Calculated properties

| compound | case | functional | remark | shortest O-Al distance from the solute [Å] | shortest O-Ir distance from the solute [Å] | Bader charge of the O solute [e] | Voronoi volume of the O solute [Å³] |
|---|---|---|---|---|---|---|---|
| interstitial O at the metastable form of the coincidence interface of IrAl(110) with O-terminated α-quartz SiO2(0001) | lowest-energy site, one solute atom per 1.27 nm², 10:6 surface unit cell match, twist angle 0°, SiO2 strain 1.4% and -0.6% | r²SCAN | an idealized interface, with no sites tried inside the SiO2; the partner has distorted; the clean interface may be only metastable; the host has moments that may be an artifact | 1.79 | 2.18 | -1.50 | 12.0 |